Q: What does r²SCAN+rVV10 give for the etch step (*O)3SiBr + HF(g) + H2O(g) → (*O)3SiF + HBr(g) + H2O(g) (HF replacing Br, with H2O as the proton's relay) on hydroxylated α-cristobalite SiO2(101) (4.9 OH/nm², single silanols) (1.63 nm² surface cell) (remark: this method missed its lab check on barriers; a higher saddle may lie on the way; a lower path may exist; the saddle covers only part of the step)?
A: The reverse barrier height measured from the adsorbed product state is 1.39 eV.